Y₅CS₅ (C2/m) was studied in GGA-PBEsol, where its incompressibility equals 87 GPa.

Sc2Co3Al (P63/mmc) was studied in r²SCAN, where its incompressibility equals 148 GPa.

CrCo₅ (Cm) was studied in r²SCAN (remark: doubtful), where its incompressibility equals 176 GPa.

NiO₂F (C222₁) was studied in r²SCAN, where its incompressibility equals 117 GPa.

Cs₃K₂LiBi₂ (R3̄m) was studied in r²SCAN, where its incompressibility equals 11 GPa.

Within PET-MAD-S 1.6 (machine-learned potential), La2Pt2SiGe3 (Amm2) is found to have an incompressibility of 90 GPa.

Within MACE-MPA-0 (machine-learned potential), InAl₄BP₆ (Cm) is found to have an incompressibility of 90 GPa.

AuCuF₆ (P2₁/c) was studied in r²SCAN, where its incompressibility equals 24 GPa.

LaYSc₆ (P6̄m2) was studied in HSE, where its incompressibility equals 47 GPa.

Pd4Au3In2 (C2/m) was studied in MACE-MPA-0 (machine-learned potential), where its incompressibility equals 123 GPa.

Fe₅CoPt₄ (Pmmm) was studied in EAM (force field), where its incompressibility equals 193 GPa.

Within r²SCAN, Sr₂CaAs₂O₈ (R3̄m) is found to have an incompressibility of 97 GPa.

Cu₂InAlTe₄ (I4̄) was studied in GGA-PBEsol, where its incompressibility equals 54 GPa.

YSc₅Ga₂O₂ (Amm2) was studied in r²SCAN, where its incompressibility equals 99 GPa.

Within PET-OMat-S (machine-learned potential), Ni₂SnS₄ (Fd3̄m) is found to have an incompressibility of 74 GPa.

YAu₃ (Pmmn) was studied in GGA-PBEsol, where its incompressibility equals 124 GPa.